NiSi(010) surface, MnP prototype, beneath a thin SiC film quenched from the melt (44×10¹⁴ atoms/cm² in the layer, 2-sample average, 114 Å² lateral cell) was studied in DFT-r2SCAN (remark: not checked against measurements; a learned potential made the layer), where its fraction of reflected electrons that keep their in-plane wavevector equals 0.34 and its fraction of electrons reflected into another band equals 0.63.